Within r2SCAN, Zr2N in P4/mmm is found to have a bulk modulus of 179 GPa.

Ba2Y2O5 in Ima2 was studied in r2SCAN, where its bulk modulus equals 90 GPa.

Within r2SCAN, LuZnGaO4 in P2/m is found to have a bulk modulus of 175 GPa.

SiS2 in I-42d was studied in r2SCAN, where its bulk modulus equals 5 GPa.

rock-salt TiN was studied in LDA, where its bulk modulus equals 322 GPa. Experiment gives it a bulk modulus of 292 GPa.

Within r2SCAN, Ba3Ir2O7 in I4/mmm is found to have a bulk modulus of 140 GPa.

Ca6Cd2As2S5 in R-3m was studied in r²SCAN+rVV10, where its bulk modulus equals 60 GPa.

Sc8CN3 in R-3m was studied in r2SCAN, where its bulk modulus equals 102 GPa.

Mg5Ta4O15 in P1 was studied in r2SCAN, where its bulk modulus equals 174 GPa.

Within r2SCAN, BaReF6 in R-3m is found to have a bulk modulus of 58 GPa.

Within r2SCAN, CsZr3CoAs2S2 in R-3m is found to have a bulk modulus of 89 GPa.

H2SiCO in Cmc21 was studied in r²SCAN+rVV10, where its bulk modulus equals 28 GPa.

LaGaN in Cmcm was studied in r²SCAN+rVV10, where its bulk modulus equals 104 GPa.

Within r2SCAN, NaTaTe2 in P63/mmc is found to have a bulk modulus of 51 GPa.

MgCdHf2N4 in P2/c was studied in r2SCAN, where its bulk modulus equals 196 GPa.

Ac3Sc2AsS6 in Cmc21 was studied in r²SCAN+rVV10, where its bulk modulus equals 66 GPa.

Within r2SCAN, pyrochlore Cd2Sb2O7 is found to have a bulk modulus of 178 GPa.

Within r²SCAN+D4, GeSb2Se4 in R3m is found to have a bulk modulus of 33 GPa.

Within r2SCAN, Zr3WOs3 in R-3 is found to have a bulk modulus of 227 GPa.

RbCuTe in P63/mmc was studied in r2SCAN, where its bulk modulus equals 32 GPa.

Mo2SiSe4S2 in Pc was studied in r2SCAN, where its bulk modulus equals 22 GPa.

VCoRuGa in F-43m was studied in r2SCAN, where its bulk modulus equals 222 GPa.

Within r2SCAN, BeGaSiN3 in Cc is found to have a bulk modulus of 218 GPa.

Within r2SCAN, Sc5ON4 in I4/m is found to have a bulk modulus of 210 GPa.

Within r²SCAN+U, Ni3O2(BO3) in Pbam is found to have a bulk modulus of 192 GPa.

Within r2SCAN, Y7Cr8O24 in Cm is found to have a bulk modulus of 201 GPa.

NaTi3Ru3AlBi in I-4m2 was studied in r2SCAN, where its bulk modulus equals 82 GPa.

TmPS in Pnma was studied in r²SCAN+rVV10, where its bulk modulus equals 95 GPa.

CaIr in P63/mmc was studied in r2SCAN, where its bulk modulus equals 85 GPa.

Hf26O49Se3 in P1 was studied in r2SCAN, where its bulk modulus equals 175 GPa.

NaLiLa4Co2O12 in P-1 was studied in r2SCAN, where its bulk modulus equals 102 GPa.

Within r2SCAN, ordered In1.5Al0.5O3 in Pna21 is found to have a bulk modulus of 149 GPa.